[rev-vdW-DF2//r2SCAN+rVV10] initially clean Ru(0001) after adsorption of 5.3 Br atoms per nm², reaction 1/2 Br2(g) → Br(surface), surface area of 0.76 nm² per cell (remark: r2SCAN+rVV10 missed its lab check): cumulative average reaction energy up to this coverage, starting from zero = -2.52 eV, mean energy change of the reaction on going from 4.0 nm⁻² to this coverage = -2.61 eV
[transition-state theory on r2SCAN+rVV10] amorphous Si₃N₄ with 4.3 NH₂ and 4.3 NH per 100 Å² of surface, reaction [C2H3O2]* + TiCl4 → Cl* + [C2H3O2]TiCl3 at a full inhibitor layer of acetic acid (bound by AcOH + NH2* → C2H3O2* + NH3; 4.3 per nm²), surface cell area 1.16 nm², p = 10 Pa (remark: not checked against measurements; its edge-sharing tetrahedra may be unusually reactive; one patch of a glass that a learned potential made; the slab has a lower form; with estimated vibrations): log10(r_net / s⁻¹) per site at 150 °C, competing reactions neglected = -8.4, log10(r_net / s⁻¹) per site at 250 °C, competing reactions neglected = -6.7, log10(r_net / s⁻¹) per site at 350 °C, competing reactions neglected = -5.7
[HSE06 ΔSCF on r2SCAN+rVV10 geometries] hydroxylated (1̄11) surface of monoclinic HfO₂ with 2.3 terminal and 2.3 bridging OH groups per nm², surface Hf atom (bonded to 6 O, and to O of the adsorbate; 1.5 Å below the adsorbate-free surface's top heavy atom; one of 2 alike) beside intact adsorbed acetylacetone (enol), surface concentration Γ = 0.76 nm⁻² (remark: its lab check passed, but had no case like this; its calibration, in a metal, may not carry over; at best metastable, as a reacted form is lower; a bond of the surface opens; less sure for a transition metal in a compound): Hf 4f7/2 XPS peak position on a binding-energy scale zeroed at the adsorbate-free surface's vacuum level and calibrated with one measured line = 21.35 eV
[harmonic transition-state theory on RPBE//rev-vdW-DF2] CH₂CO* → CH₂* + CO* on Mo(111): log₁₀ of the forward rate constant kf (s⁻¹) at 200 °C = 5.9, log₁₀ of the forward rate constant kf (s⁻¹) at 300 °C = 7.1, log₁₀ of the forward rate constant kf (s⁻¹) at 400 °C = 8.0, log10(k_rev/s⁻¹) at 300 °C, per site at unit coverages = 6.8, log10 of the reaction probability per incident gas molecule at 300 °C = 0.0